Computed values

When F on O's site next to Ti on Hf's site in HfSiO4 in I41/amd (charge -1, spin 1, about Cs symmetry) is calculated with DD-PBE0 on HSE06 geometries, the net spin on all the F atoms is 0.03 electrons, the net spin on all the Hf atoms is 0.02 electrons, the net spin on all the O atoms is 0.19 electrons, the net spin on all the Si atoms is 0.02 electrons and the net spin on all the Ti atoms is 1.74 electrons.
When Zn-substituted AlP (F-43m, Al-site dopant fraction 6.25%, dopant concentration 1.5×10²¹ cm⁻³) (periodic array of neutral dopants, at the undoped r2SCAN lattice, no spin-orbit coupling) is calculated with HSE06 on r2SCAN geometries (remark: not checked against measurements), the shift on doping of the lowest level into which the valence band edge splits is -0.595 eV, the spectral weight of the lowest level into which the valence band edge splits is 7 %, the shift on doping of the second-lowest level into which the valence band edge splits is 0.194 eV and the spectral weight of the second-lowest level into which the valence band edge splits is 91 %.
When Sc on Si's site next to vanadium (V, which isn't a vacancy) on Si's site in 4H-SiC in P63mc (4H polytype, charge +1, spin 1/2, on the quasi-cubic site of Si and the quasi-cubic site of Si, about C1 symmetry, nucleus: Sc with 5 C at 2.08 to 2.94 Å, part of the defect, 2.17 Å from the atom with the most spin) is calculated with PBEsol on HSE06 geometries, the net spin on the atom (in its Voronoi cell) is 0.080 electrons.
We ran r2SCAN on HSE06 geometries on Ca on Hf's site next to interstitial H in monoclinic HfO2 in P21/c (charge 0, spin 1/2, about C1 symmetry, nucleus: Hf with 7 O at 2.04 to 2.24 Å, 3.45 Å from the atom with the most spin, mean of 2 alike) (remark: this charge is never the stable one; the isotropic part lacks core polarization) and found that its isotropic ¹⁷⁷Hf hyperfine coupling a is -9.01 MHz and its axial ¹⁷⁷Hf hyperfine coupling b (A∥ = a + 2b) is 0.38 MHz.
We ran RPBE//rev-vdW-DF2 on the reaction HfCp2* → Hf(cyclo[CCHCHCHCH])(Cp)* + H* on Hf/N-terminated HfN(100) (remark: this method puts whole depositions too far uphill) and found that its reaction energy (each species adsorbed separately) is -0.68 eV.
When OH⁻-mediated Si–O bond scission in aqueous SiF3-OSn(OH)3 (a molecular model of tin silicate) (3 further explicit waters, etchant at 1 mol/L, an alternative to the lowest path found, associative path) is calculated with ωB97M-V/SMD//B3LYP-D4 (remark: this method missed its lab check; the metal has fewer neighbors than in many solids, so may react far more easily than its film; the metal may hold too few waters; forms with a further bridge, which can be much lower, were left out), the Gibbs energy barrier at 25 °C (largest rise from the reactants or any minimum reached first) is 32.7 kJ/mol.
We ran detailed balance with unit sticking on RPBE//rev-vdW-DF2 on IrCp(CO)2 adsorbed on Ir(100) (remark: the same calculation in rev-vdW-DF2 missed its lab check on binding energies; an adsorbate's ring lies on the surface, and has nearly left its metal) and found that its log10 of the desorption rate constant in s⁻¹ (200 °C) is -7.4, its log10 of the desorption rate constant in s⁻¹ (300 °C) is -2.8 and its log10 of the desorption rate constant in s⁻¹ (400 °C) is 0.4.
When the reaction HCHO* → HCO* + H* on Mo(110) precovered with 6.2 Br per nm² (1.12 nm² cell) is calculated with harmonic transition-state theory on optB88-vdW//rev-vdW-DF2 (remark: the same calculation in rev-vdW-DF2 missed its lab check on clean surfaces' barriers; any barrier to entering the layer is left out), the log10 of the reaction probability per collision from the gas (300 °C, if the layer doesn't block it) is 0.0.
When the etch step H(g) → H (on the site's own Si), with the surface's Si-C parted (the first reaction of H• near the Si-O back bond of (*CH2)2(*O)SiF; CH2 in place of two of the site's O neighbours) on α-cristobalite SiO2(101) with 4.9 single silanols per nm² (1.63 nm² cell) is calculated with r2SCAN+rVV10 (remark: charges from the smooth valence density), the Bader charge of the reacting Si atom at the transition state is 2.96 e and the Bader charge of the reacting H atom at the transition state is -0.27 e.
When Ti located at the Σ5 (001) twist grain boundary of fcc Al (most stable site, one solute atom per 0.80 nm²) is calculated with r²SCAN (remark: may depend on the cell's size), the shortest Ti-Al distance from the solute is 2.75 Å, the Bader charge of the Ti solute is 0.90 e and the Voronoi volume of the Ti solute is 15.4 Å³.
When substitutional tantalum on an nickel site in a-Ni50Ta50 (mean over sites) is calculated with PBEsol on r2SCAN geometries (remark: not checked against measurements; a learned potential made the glass; some hops end in hardly any well; only 1 site gave a value; sites were chosen for an easy hop of the host's atom), the barrier to hop into a neighbouring Ni vacancy is 2.97 eV.
When a C atom (in C8H23N2Si; bonded to 2 H, N and C; C-N 1.46 Å, C-C 1.52 Å; one of 2 alike) of reacted SiH2(NEt2)2 (turned into C8H23N2Si (with H from the slab, on Ru)) on Ru(0001), with a full layer of H in fcc hollows (coverage 0.63 per nm²) is calculated with r2SCAN on r2SCAN+rVV10 geometries (remark: other products may be lower; the hole is probably overscreened in this small cell), the Bader charge of C (with the core hole, counting its charge) is -0.73 e and the adsorbate's gain of Bader electrons with the core hole (which overstates the charge transfer) is 0.42.